formula, case, theory, remark, thermochemical threshold at 0 K [eV]
gas-phase negative ion formation via e⁻ + FeCl2 → FeCl⁻ + Cl, -, r2SCAN-D4//ωB97X-D3(BJ), not checked against measurements, 3.07
gas-phase dissociative ionization e⁻ + SiCpF2 → SiCpF⁺ + F + 2 e⁻, -, CCSD(T)//ωB97X-D3(BJ), not checked against measurements, 12.71
the gas-phase dissociative ionization e⁻ + PbS → Pb + S⁺ + 2 e⁻, -, PBE0-D3(BJ)//ωB97X-D3(BJ), not checked against measurements; an atom's spin-orbit lowering may be too small, 14.20
the gas-phase ion-pair formation e⁻ + TaCl4(StBu) → TaCl4⁻ + StBu⁺ (rearranged) + e⁻, -, ωB97M-V//ωB97X-D3(BJ), not checked against measurements; a ground state's spin is unsure, 6.97
gas-phase dipolar dissociation e⁻ + OsCl → Os⁺ + Cl⁻ + e⁻, -, CCSD(T)//ωB97X-D3(BJ), "not checked against measurements; includes a large, rough spin-orbit shift", 8.20
the gas-phase dissociative electron attachment e⁻ + RuO2Br → RuO2 + Br⁻, -, PBE0-D3(BJ)//ωB97X-D3(BJ), not checked against measurements, -0.39
RuH(CO)2⁺ formation from gas-phase RuH2(CO)2 (e⁻ + RuH2(CO)2 → RuH(CO)2⁺ + H + 2e⁻), -, B2GP-PLYP-D3(BJ)//ωB97X-D3(BJ), not checked against measurements, 10.35
the gas-phase dissociative electron attachment e⁻ + ZrCl2(NMe2)2 → ZrCl(NMe2)2 + Cl⁻, -, PBE0-D3(BJ)//ωB97X-D3(BJ), not checked against measurements, 1.63
gas-phase dissociative electron attachment e⁻ + nBuOH → CH2CH2OH + C2H5⁻, parent molecule: 1-butanol, B2GP-PLYP-D3(BJ)//ωB97X-D3(BJ), not checked against measurements, 3.97
the gas-phase ion-pair formation e⁻ + As(SiH3) → As⁻ + SiH3⁺ + e⁻, -, PBE0-D3(BJ)//ωB97X-D3(BJ), not checked against measurements, 9.90
gas-phase negative-ion formation process AgI + e⁻ → I⁻ + Ag, -, r2SCAN-D4//ωB97X-D3(BJ), not checked against measurements, -0.58
gas-phase ion-pair formation e⁻ + FeCp(OH) → Fe(OH)⁺ + Cp⁻ + e⁻, -, B2GP-PLYP-D3(BJ)//ωB97X-D3(BJ), not checked against measurements, 9.37